First-principles data

monoclinic PbSn(BF4)F3 in Cc, #9 by DFT-r2SCAN → V/N 16 Å^3/atom